Calculated properties

the gas-phase ion-pair formation e⁻ + W(CO)5(SMe2) → W(CO)5⁻ + Me2S⁺ + e⁻ / PBE0-D3(BJ)//ωB97X-D3(BJ) (remark: not checked against measurements) / 0 K thermochemical limit for the reaction: 7.84 eV
gas-phase dissociative ionization e⁻ + CrO2(OH)(OiPr) → CrO2(OH)⁺ + OiPr + 2 e⁻ / r²SCAN-D4//ωB97X-D3(BJ) (remark: not checked against measurements) / 0 K thermochemical limit for the reaction: 13.46 eV
gas-phase ion-pair formation e⁻ + ScCl2(NMe2) → ScCl(NMe2)⁺ + Cl⁻ + e⁻ / r²SCAN-D4//ωB97X-D3(BJ) (remark: not checked against measurements) / 0 K thermochemical limit for the reaction: 7.75 eV
gas-phase dissociative electron attachment e⁻ + La(NH2)(NEtMe)2 → La(NH2)(NEtMe)⁻ + NEtMe / PBE0-D3(BJ)//ωB97X-D3(BJ) (remark: not checked against measurements) / 0 K thermochemical limit for the reaction: 2.76 eV
gas-phase ion-pair formation e⁻ + TiCpF2 → TiF2⁺ + Cp⁻ + e⁻ / CCSD(T)//ωB97X-D3(BJ) (remark: not checked against measurements) / 0 K thermochemical limit for the reaction: 10.45 eV
gas-phase dissociative electron attachment e⁻ + YH(NMe2)2 → YH(NMe2) + NMe2⁻ / ωB97M-V//ωB97X-D3(BJ) (remark: not checked against measurements) / 0 K thermochemical limit for the reaction: 3.26 eV
gas-phase dissociative ionization e⁻ + Cu(nacnac)(C2H4) → Cu(C2H4)⁺ + nacnac + 2 e⁻, nacnac: N,N'-dimethyl-2,4-pentanediiminato / r²SCAN-D4//ωB97X-D3(BJ) (remark: not checked against measurements) / 0 K thermochemical limit for the reaction: 11.02 eV
gas-phase ion-pair process e⁻ + Ru(PF3)5 → Ru(PF3)4⁺ + PF3⁻ + e⁻ / PBE0-D3(BJ)//ωB97X-D3(BJ) (remark: not checked against measurements; the double hybrid and the other functionals disagree) / 0 K thermochemical limit for the reaction: 9.56 eV
the gas-phase ion-pair formation e⁻ + GaMe2(hmds) → GaMe(hmds)⁺ + CH3⁻ + e⁻, hmds: bis(trimethylsilyl)amido / B2GP-PLYP-D3(BJ)//ωB97X-D3(BJ) (remark: not checked against measurements) / 0 K thermochemical limit for the reaction: 8.66 eV
gas-phase dissociative electron attachment e⁻ + Zr(MeCp)Me → Zr(MeCp) + CH3⁻ / CCSD(T)//ωB97X-D3(BJ) (remark: not checked against measurements; a ground state's spin is unsure) / 0 K thermochemical limit for the reaction: 3.12 eV
gas-phase dissociative ionization e⁻ + ZrH(vinyl)3 → Zr(vinyl)3 + H⁺ + 2 e⁻ / B2GP-PLYP-D3(BJ)//ωB97X-D3(BJ) (remark: not checked against measurements) / 0 K thermochemical limit for the reaction: 16.55 eV
the gas-phase dissociative electron attachment e⁻ + V(NtBu)Br3 → VBr3 + NtBu⁻ / ωB97M-V//ωB97X-D3(BJ) (remark: not checked against measurements; the double hybrid and the other functionals disagree) / 0 K thermochemical limit for the reaction: 3.23 eV
the gas-phase dissociative ionization e⁻ + CuF(hfac) → CuF⁺ + hfac + 2 e⁻, hfac: hexafluoroacetylacetonato / r²SCAN-D4//ωB97X-D3(BJ) (remark: not checked against measurements) / 0 K thermochemical limit for the reaction: 13.98 eV
gas-phase ion-pair formation e⁻ + Pt(C2Me2)(CO)2 → Pt(CO)2⁻ + MeC≡CMe⁺ + e⁻, C2Me2: 2-butyne / ωB97M-V//ωB97X-D3(BJ) (remark: not checked against measurements) / 0 K thermochemical limit for the reaction: 9.63 eV
gas-phase reaction PH2(hmds) + e⁻ → PH2 + hmds⁻, hmds: bis(trimethylsilyl)amido / ωB97M-V//ωB97X-D3(BJ) (remark: not checked against measurements) / 0 K thermochemical limit for the reaction: 0.83 eV
gas-phase ion-pair formation e⁻ + GeMe(NMe2) → GeMe⁻ + NMe2⁺ (rearranged) + e⁻ / PBE0-D3(BJ)//ωB97X-D3(BJ) (remark: not checked against measurements) / 0 K thermochemical limit for the reaction: 8.22 eV
gas-phase dissociative electron attachment e⁻ + VPhCl3 → VPhCl2⁻ + Cl / r²SCAN-D4//ωB97X-D3(BJ) (remark: not checked against measurements) / 0 K thermochemical limit for the reaction: 1.51 eV
gas-phase dissociative ionization e⁻ + YCp2(SH) → YCp2 + SH⁺ + 2 e⁻ / r²SCAN-D4//ωB97X-D3(BJ) (remark: not checked against measurements) / 0 K thermochemical limit for the reaction: 14.57 eV
gas-phase dissociative ionization e⁻ + CoCp(CO)(py) → CoCp(py) + CO⁺ + 2 e⁻, py: pyridine / r²SCAN-D4//ωB97X-D3(BJ) (remark: not checked against measurements; the double hybrid and the other functionals disagree; a ground state's spin is unsure) / 0 K thermochemical limit for the reaction: 15.28 eV
gas-phase dissociative ionization e⁻ + ScCl2(OtBu) → ScCl(OtBu)⁺ + Cl + 2 e⁻ / CCSD(T)//ωB97X-D3(BJ) (remark: not checked against measurements) / 0 K thermochemical limit for the reaction: 11.52 eV
gas-phase dissociative ionization e⁻ + SnCl2(NHMe2) → SnCl(NHMe2)⁺ + Cl + 2 e⁻ / CCSD(T)//ωB97X-D3(BJ) (remark: not checked against measurements) / 0 K thermochemical limit for the reaction: 10.15 eV
the gas-phase dissociative electron attachment e⁻ + Co(CO)2(NO)(py) → Co(CO)2(py)⁻ + NO, py: pyridine / ωB97M-V//ωB97X-D3(BJ) (remark: not checked against measurements; spin-contaminated; a ground state's spin is unsure) / 0 K thermochemical limit for the reaction: 1.15 eV
gas-phase dissociative ionization e⁻ + SnH(OMe)3 → SnH(OMe)2 + OCH3⁺ (rearranged) + 2 e⁻ / CCSD(T)//ωB97X-D3(BJ) (remark: not checked against measurements) / 0 K thermochemical limit for the reaction: 10.57 eV
gas-phase dissociative electron attachment e⁻ + Zr(NHMe)(NMe2)3 → Zr(NHMe)(NMe2)2⁻ (rearranged) + NMe2 / PBE0-D3(BJ)//ωB97X-D3(BJ) (remark: not checked against measurements) / 0 K thermochemical limit for the reaction: 3.55 eV
gas-phase dissociative ionization e⁻ + MgCpPh → MgPh⁺ + Cp + 2 e⁻ / r²SCAN-D4//ωB97X-D3(BJ) (remark: not checked against measurements) / 0 K thermochemical limit for the reaction: 10.13 eV
gas-phase dissociative ionization e⁻ + HfCl(NMe2)3 → HfCl(NMe2)2 + NMe2⁺ (rearranged) + 2 e⁻ / ωB97M-V//ωB97X-D3(BJ) (remark: not checked against measurements) / 0 K thermochemical limit for the reaction: 9.98 eV
gas-phase dissociative ionization e⁻ + SnMe3(SMe) → SnMe3 + SMe⁺ (rearranged) + 2 e⁻ / ωB97M-V//ωB97X-D3(BJ) (remark: not checked against measurements) / 0 K thermochemical limit for the reaction: 10.94 eV
gas-phase dissociative electron attachment e⁻ + RhCp(NCMe) → Rh(NCMe)⁻ + Cp, NCMe: acetonitrile / ωB97M-V//ωB97X-D3(BJ) (remark: not checked against measurements; a ground state's spin is unsure; spin-contaminated) / 0 K thermochemical limit for the reaction: 2.84 eV
the gas-phase dissociative electron attachment e⁻ + TaEtCl4 → TaCl4⁻ + C2H5 / CCSD(T)//ωB97X-D3(BJ) (remark: not checked against measurements; a ground state's spin is unsure) / 0 K thermochemical limit for the reaction: 0.43 eV
gas-phase dissociative ionization e⁻ + CrCp(CO)2(NO) → Cr(CO)2(NO)⁺ + Cp + 2 e⁻ / r²SCAN-D4//ωB97X-D3(BJ) (remark: not checked against measurements; the double hybrid and the other functionals disagree; a ground state's spin is unsure) / 0 K thermochemical limit for the reaction: 12.30 eV
the gas-phase ion-pair formation e⁻ + Htriaz → (CH3)2CHNNNH⁻ + iPr⁺ + e⁻, parent molecule: 1,3-diisopropyltriazene / CCSD(T)//ωB97X-D3(BJ) (remark: not checked against measurements) / 0 K thermochemical limit for the reaction: 8.80 eV
gas-phase dissociative ionization e⁻ + Al(CH2SiMe3)Cl2 → Al(CH2SiMe3)Cl + Cl⁺ + 2 e⁻ / CCSD(T)//ωB97X-D3(BJ) (remark: not checked against measurements) / 0 K thermochemical limit for the reaction: 18.00 eV